DFT results

1. In3Al2BP6 (P3m1), at 3 GPa: r2SCAN0 computed electronic band gap 1.43 eV
2. RuBi2 (C2/m): DFT-HSE06 V/N 25.3 Å³/atom